Fe on Mg's site in MgO in Fm-3m (charge +2, spin 2, about D4h symmetry, nucleus: Mg with 6 O at 2.06 to 2.16 Å, 4.25 Å from the atom with the most spin, mean of 2 alike) was studied in HSE06 hybrid DFT, where its ²⁵Mg quadrupolar coupling constant CQ equals 2.05 MHz, its asymmetry parameter η equals 0.00, its Voronoi spin population of the atom equals 0.006 electrons, its s-orbital spin population in the atom's PAW sphere equals 0.001 electrons, its atomic p spin population ρp (PAW sphere) equals 0.001 electrons and its d-projected spin magnetization within the atom's PAW sphere equals 0.001 electrons.